DFT results

* Nb$_{2}$Cu, (001) film, approximately 9 Å thick, with Cr on the outermost Nb sites: LDA magnetization M 0.53 μB per atom
* Cs$_{2}$RbFeF$_{6}$ (Fm$\bar{3}$m, no. 225), (110)-oriented surface, 6.5 Å thick: PBEsol+SOC magnetization M 0.50 μB per atom